Co2NiBe5 (P4/mmm) / r²SCAN / shear modulus 132 GPa / Young's modulus 319 GPa
Pd6BeIn2 (P-62m) / r²SCAN / shear modulus 35 GPa / Young's modulus 98 GPa